DFT results

gas-phase ion-pair formation e⁻ + YCl2(NEtMe) → YCl(NEtMe)⁺ (rearranged) + Cl⁻ + e⁻
functional: ωB97M-V//ωB97X-D3(BJ)
remark: not checked against measurements
thermodynamic threshold energy at 0 K: 7.36 eV

gas-phase dissociative ionization e⁻ + Ru(allyl)Cl(CO)3 → Ru(allyl)(CO)3 + Cl⁺ + 2 e⁻
functional: r²SCAN-D4//ωB97X-D3(BJ)
remark: not checked against measurements
thermodynamic threshold energy at 0 K: 16.45 eV

dissociative ionization of gaseous AsCl3 into AsCl2 + Cl⁺ + 2 e⁻ by electron impact
functional: PBE0-D3(BJ)//ωB97X-D3(BJ)
remark: not checked against measurements
thermodynamic threshold energy at 0 K: 16.13 eV

gas-phase dissociative electron attachment e⁻ + W(OMe)4 → W(OMe)3 + OCH3⁻
functional: PBE0-D3(BJ)//ωB97X-D3(BJ)
remark: not checked against measurements
thermodynamic threshold energy at 0 K: 2.61 eV

gas-phase dissociative ionization e⁻ + SiH(OEt) → Si(OEt)⁺ + H + 2 e⁻
functional: r²SCAN-D4//ωB97X-D3(BJ)
remark: not checked against measurements
thermodynamic threshold energy at 0 K: 9.27 eV

GeH2⁻ formation by electron attachment to gas-phase GeH2Br with loss of a neutral bromine atom
functional: PBE0-D3(BJ)//ωB97X-D3(BJ)
remark: not checked against measurements
thermodynamic threshold energy at 0 K: 1.45 eV

gas-phase dissociative ionization e⁻ + TiCpCl3 → TiCpCl2 + Cl⁺ + 2 e⁻
functional: B2GP-PLYP-D3(BJ)//ωB97X-D3(BJ)
remark: not checked against measurements
thermodynamic threshold energy at 0 K: 16.73 eV

SiCl3⁻ formation by electron attachment to gas-phase SiCl3I with loss of a neutral iodine atom
functional: CCSD(T)//ωB97X-D3(BJ)
remark: not checked against measurements
thermodynamic threshold energy at 0 K: 0.15 eV

electron-induced heterolytic cleavage TaCl3I → TaCl2I⁺ + Cl⁻ in the gas phase
functional: r²SCAN-D4//ωB97X-D3(BJ)
remark: not checked against measurements
thermodynamic threshold energy at 0 K: 8.19 eV

electron-induced heterolytic cleavage TaH3 → TaH2⁺ + H⁻ in the gas phase
functional: B2GP-PLYP-D3(BJ)//ωB97X-D3(BJ)
remark: not checked against measurements
thermodynamic threshold energy at 0 K: 9.94 eV

SiH2⁺ + NSi2H6 + 2e⁻ channel in electron ionization of gas-phase SiH2(NSi2H6)
functional: ωB97M-V//ωB97X-D3(BJ)
remark: not checked against measurements
thermodynamic threshold energy at 0 K: 12.64 eV

SeH⁻ + CF3 channel of dissociative attachment to SeH(CF3) in the gas phase
functional: r²SCAN-D4//ωB97X-D3(BJ)
remark: not checked against measurements
thermodynamic threshold energy at 0 K: 0.47 eV

gas-phase ion-pair process e⁻ + BH(NH2) → BH⁺ + NH2⁻ + e⁻
functional: ωB97M-V//ωB97X-D3(BJ)
remark: not checked against measurements
thermodynamic threshold energy at 0 K: 14.08 eV

gas-phase DEA reaction e⁻ + CuS → Cu⁻ + S
functional: r²SCAN-D4//ωB97X-D3(BJ)
remark: not checked against measurements
thermodynamic threshold energy at 0 K: 1.94 eV

gas-phase dissociative ionization e⁻ + SMe → H2CS⁺ + H + 2 e⁻, parent molecule: methanethiyl radical
functional: B2GP-PLYP-D3(BJ)//ωB97X-D3(BJ)
remark: not checked against measurements
thermodynamic threshold energy at 0 K: 11.45 eV

gas-phase dissociative electron attachment e⁻ + Fe(CO)3(CNMe) → Fe(CO)3 + CNMe⁻ (as loosely held pieces), CNMe: methyl isocyanide
functional: PBE0-D3(BJ)//ωB97X-D3(BJ)
remark: not checked against measurements; a ground state's spin is unsure
thermodynamic threshold energy at 0 K: 1.96 eV

the gas-phase dissociative electron attachment e⁻ + TeCl(NCO) → Te(NCO) + Cl⁻
functional: r²SCAN-D4//ωB97X-D3(BJ)
remark: not checked against measurements
thermodynamic threshold energy at 0 K: -1.00 eV

the gas-phase dissociative ionization e⁻ + BFI → BF⁺ + I + 2 e⁻
functional: B2GP-PLYP-D3(BJ)//ωB97X-D3(BJ)
remark: not checked against measurements
thermodynamic threshold energy at 0 K: 12.21 eV

gas-phase dissociative electron attachment e⁻ + GaEt3 → GaEt2⁻ + C2H5
functional: PBE0-D3(BJ)//ωB97X-D3(BJ)
remark: not checked against measurements
thermodynamic threshold energy at 0 K: 1.91 eV

the gas-phase dissociative electron attachment e⁻ + RuBr(CO)2 → Ru(CO)2⁻ + Br
functional: ωB97M-V//ωB97X-D3(BJ)
remark: not checked against measurements
thermodynamic threshold energy at 0 K: 2.25 eV

electron-attachment-induced cleavage of vapor-phase CoHF into neutral CoF and the atomic hydrogen anion
functional: CCSD(T)//ωB97X-D3(BJ)
remark: not checked against measurements; a ground state's spin is unsure
thermodynamic threshold energy at 0 K: 2.34 eV

electron-attachment-induced cleavage of vapor-phase NFBr into neutral NF and the atomic bromine anion
functional: r²SCAN-D4//ωB97X-D3(BJ)
remark: not checked against measurements
thermodynamic threshold energy at 0 K: -1.71 eV

gas-phase dissociative electron attachment e⁻ + Hdmae → dmae⁻ + H, parent molecule: 2-dimethylaminoethanol, dmae: 2-dimethylaminoethoxyl radical
functional: PBE0-D3(BJ)//ωB97X-D3(BJ)
remark: not checked against measurements
thermodynamic threshold energy at 0 K: 2.61 eV

gas-phase dissociative electron attachment e⁻ + (SiMeCl2)2 → CH3SiCl2SiCl2CH2 + H⁻, parent molecule: 1,1,2,2-tetrachloro-1,2-dimethyldisilane
functional: PBE0-D3(BJ)//ωB97X-D3(BJ)
remark: not checked against measurements
thermodynamic threshold energy at 0 K: 3.63 eV